First-principles data

At the r2SCAN level, Ta in an interstitial position in monoclinic zirconium(IV) oxide (P2$_1$/c, #14) shows a nearest-neighbour Ta–O distance, charge state 0 of 2.06 Å.
At the r2SCAN+rVV10 level, a free-standing (001) slab of polar orthorhombic (Pca21) Hf$_{0.5}$Zr$_{0.5}$O$_2$ with 6 cation layers (polar axis c, Hf and Zr in alternate planes, 1×2 cell, with 2 × (OH⁻ added on the positive face and H⁺ added on the negative face), doped with 1 Y for Hf and 1 interstitial H per 53 Å² cell, dopants in the middle layers) (remark: not checked against measurements; sensitive to the arrangement of H; the k-mesh can miss a band edge) shows an IE (positive polar face) of 7.07 eV, an IP (P⁻ surface) of 5.90 eV, a χ (P⁺ surface) of 3.17 eV, an E$_{ea}$ (negatively polarised face) of 2.00 eV and a theoretical band gap (counting any surface states) of 3.90 eV.
According to LAK on r2SCAN geometries, an O atom (bonded to 3 Ga; 2.84 Å from the defect) at an O vacancy (charge 0; the missing O was bonded to 1 In and 2 Ga; nearest metals In at 1.3 Å, Ga at 1.6 Å, In at 3.5 Å, Ga at 3.5 Å and Ga at 3.5 Å) in amorphous InGaO_x (In/Ga = 1/1) (remark: such values missed their lab check; a learned potential made the glass; includes a lasting rearrangement of the glass) has an electric quadrupole coupling constant C_Q of the O-17 nucleus of 5.39 MHz.
According to r2SCAN, interstitial H in amorphous In-Mg-Zn oxide (In:Mg:Zn = 3:1:2) (charge +1, as a hydroxyl whose O is bonded to Mg at 2.04 Å, In at 2.09 Å, In at 2.39 Å, with the next O 1.9 Å from H) (remark: a learned potential made the glass; this method's wavenumbers just missed their lab check) has a harmonic O–H bond-stretching wavenumber of 3390 cm⁻¹, an O–H bond length of 0.983 Å and a Q$_B$(H) of 0.61 e.
According to r2SCAN+rVV10, GaN in the NaCl (B1) structure containing 4.17% calcium and 4.17% tin on the metal sites (0 GPa, Ga$_{44}$Ca$_2$Sn$_2$N$_{48}$ quasirandom supercell, single configuration) has a Bader charge of Ga (average) of 1.74 e, a Bader charge of Sn (average) of 2.23 e, a Bader charge of Ca (average) of 1.43 e and a Bader charge of N (average) of -1.75 e.
At the CCSD(T)//ωB97X-D3(BJ) level, the protonolysis reaction Hf(NH$_2$)I$_3$(g) + NH$_3$(g) → Hf(NH$_2$)$_2$I$_2$(g) + HI(g) (remark: the same calculation in ωB97M-V missed its lab check on transition metals' reaction enthalpies) shows an enthalpy change from reactants to products at 298 K of 68.4 kJ/mol.
At the r2SCAN level, an In atom (bonded to 5 O; to 6 O without the defect; 3.31 Å from the defect) at an O vacancy holding two H (charge +2; as one H on metal and a hydroxyl; the missing O was bonded to 4 In; nearest metals In at 2.1 Å, In at 2.5 Å, In at 2.6 Å, In at 3.1 Å and In at 3.7 Å) in amorphous In-Ga-Zn-O (In:Ga:Zn = 3:1:1) (remark: such values missed their lab check, which had only other elements; a learned potential made the glass) shows a QCC C_Q for In-115 of 210 MHz and a quadrupolar asymmetry of 0.67.
According to r2SCAN+rVV10, SiH$_3$(NiPr$_2$) on hydroxylated β-Ga$_2$O$_3$(010) (5.8 terminal and 5.8 bridging OH per nm²) (adsorbed without dissociation, 0.73/nm²) has a Bader charge on the adsorbate (net, positive for electron loss) of 0.06 e and an adsorption-induced change in vacuum level, ΔE$_{vac}$ of -0.44 eV.